First-principles data

Cs2PtBr2Cl2 (Pmm2) / r2SCAN+rVV10 / computed least direct gap with spin-orbit coupling 1.81 eV
C24H46Cl2P2Pd (P-1) / r2SCAN+rVV10 / gap slope with pressure 67.6 meV/GPa / computed gap slope with log volume -0.85 eV / computed least direct gap slope with log volume -0.80 eV / hydrostatic bulk modulus 12.5 GPa
ScFe2Ga2C (P4/mmm) / r²SCAN / mean Bader charge (Sc) 1.55 e / mean Bader charge (Fe) 0.32 e / mean Bader charge (Ga) -0.43 e / mean Bader charge (C) -1.33 e
TaRuPdPt (Pmmm) / r²SCAN / shear modulus 139 GPa / Young's modulus 357 GPa / Poisson ratio 0.28 / density 16.1 g/cm³ / hydrostatic bulk modulus 276 GPa / universal anisotropy index 0.35
C8H10BrNO (P-1) / HSE06 / computed band gap 3.67 eV
ordered Cd0.25Zn0.75O (P3m1) / r2SCAN shifted to the HSE06 gap / computed onset above band gap 0.01 eV / onset of direct absorption at 10 per μm 2.42 eV / direct absorption at 589 nm 7.4 per μm / efficiency of an ideal solar cell 0.5 μm thick by direct absorption 28.2 %
La2Y4Ge3O2 (I4/mmm) / r²SCAN / energy of formation -1.79 eV per atom
C17H14ClNO (P21) / r2SCAN+rVV10 / energy above hull 257 meV/atom / cohesive energy 5.12 eV/atom / density 1.34 g/cm³